First-principles data

Pd3Cu3In2 (Pmm2), Au substituting for Cu (site 3 of 3), 8.33% Au by r²SCAN -> mean density of states in a window of roughly ±0.4 eV centred on E_F 0.317 states/eV per atom